DFT results

[HISS+SOC] AuZn(001) (space group No. 198), 10.0 Å film: computed energy band gap = 0.00 eV [expt.: bulk AuZn (CsCl type, Pm-3m): band gap 0 eV (a metal, no gap)]
[hybrid DFT (HSE06)] Fe₂P₂O₇(010) (space group No. 12), 4.0 Å film: computed energy band gap = 3.51 eV